{"formula": "Bi3Sb2Te5", "sg": "R-3m, No. 166", "case": "external pressure of 4.5 GPa", "xc": "GGA-PBEsol", "volume change [%]": -7.975}
{"formula": "K2ZrWO6", "sg": "P4/mmm", "case": "at 3 GPa", "xc": "r²SCAN", "volume change [%]": -1.714}
{"formula": "LaIr3Si2", "sg": "P6/mmm, No. 191", "case": "external pressure of 5 GPa", "xc": "r²SCAN", "volume change [%]": -2.228}
{"formula": "Cd2LaTaN4", "sg": "I-4m2", "case": "at 3 GPa", "xc": "GGA-PBEsol", "volume change [%]": -1.938}